First-principles data

formula & symmetry & functional & remark & result \\
\hline
C₁₄H₁₄O₇Zn & P2₁ & r²SCAN+rVV10 & - & electron DOS effective mass 4.5 m_0; effective DOS Nc (T = 300 K) 2.4e+20 per cm³; E_CB2 − E_CB1 0.08 eV; hole effective mass 4.5 m_0; hole DOS effective mass 4.0 m_0; Nv at 300 K 2e+20 per cm³ \\
CaSc3Au4 & R-3m & r2SCAN meta-GGA & metallic, and in good metals electrons carry most of the heat & Pugh's ratio B/G 2.62; speed of sound (longitudinal) 3.67 km s⁻¹; vt 1.85 km s⁻¹; average sound velocity 2.07 km s⁻¹; Debye temperature TD 226 K; minimum lattice thermal conductivity κ_min 0.55 W/(m K) \\
RhRbTeO₆ & P312 & r²SCAN + SOC & - & MAE per unit volume -4.58 MJ/m³; magnetic anisotropy energy (MAE) -4.3 meV per magnetic atom \\
Mo₂VS₄ & C2/m & HSE06 hybrid DFT & - & smallest principal electron effective mass 0.42 m_0; largest eigenvalue of the electron effective-mass tensor 7.1 m_0; electron DOS effective mass 2.2 m_0; effective DOS Nc (T = 300 K) 8e+19 per cm³; hole effective mass 2.0 m_0; hole effective mass along the lightest direction 1.2 m_0 \\
IrNiSrSi₂ & I4̄m2 & r2SCAN meta-GGA & - & bulk modulus (K) 79.8 GPa \\
InScAg₂S₄ & I4̄ & r2SCAN meta-GGA & - & Ag 4d orbital occupancy per atom 9.8; Ag 4d-band center vs. VBM (occupied states) -2.60 eV; Sc 3d orbital occupancy per atom 1.6; In 5s orbital occupancy per atom 0.9; In 5s-band center vs. VBM (occupied states) -6.62 eV; In 5p orbital occupancy per atom 1.5 \\
La3CoSiS7 & P63 & r²SCAN shifted to the HSE06 gap & - & refractive index extrapolated to infinite wavelength 2.51; electronic part of the relative permittivity (εel) 6.31; n at 589 nm 2.67; optical anisotropy Δn in the long-wavelength limit 0.026; Δn at 589 nm 0.035; lowest photon energy with direct absorption coefficient α_dir ≥ 1 μm⁻¹ 2.58 eV \\
GaV₄GeC₂ & P6̄m2 & r2SCAN meta-GGA & - & 11 component of the elastic stiffness tensor in Voigt notation 332 GPa; 12 component of the elastic stiffness tensor in Voigt notation 98.2 GPa; 13 component of the elastic stiffness tensor in Voigt notation 145 GPa; 33 component of the elastic stiffness tensor in Voigt notation 320 GPa; 44 component of the elastic stiffness tensor in Voigt notation 160 GPa \\
D019 Co₃Ti & - & r2SCAN meta-GGA & - & reflectivity at 450 nm 64 %; reflectivity at 550 nm 62 %; reflectivity at 633 nm 58 %; reflectivity at 650 nm 57 % \\
TiNaKO₃ & C2/c & r²SCAN shifted to the HSE06 gap & - & RI at 589 nm (along a) 1.74; refractive index along c* at a wavelength of 589 nm 1.84; refractive index n along [010] at λ = 589 nm 1.86 \\
Sm₂LaTl₃S₆ & C2/m & r²SCAN+rVV10 & - & electron DOS effective mass 3.5 m_0; effective DOS Nc (T = 300 K) 1.7e+20 per cm³; E_CB2 − E_CB1 0.04 eV; hole effective mass 0.39 m_0; hole DOS effective mass 0.41 m_0; Nv at 300 K 6.5e+18 per cm³ \\
CaPd4InSn2 & R-3m & r2SCAN meta-GGA & - & plasma frequency 5.94 eV; RMS Fermi velocity 8.76 ×10⁵ m/s; ρλ 12.3 ×10⁻¹⁶ Ω m²; lowest Drude plasma frequency 5.20 eV; plasma frequency along the direction where it is highest 6.27 eV; ρλ along the most favorable axis 11.0 ×10⁻¹⁶ Ω m² \\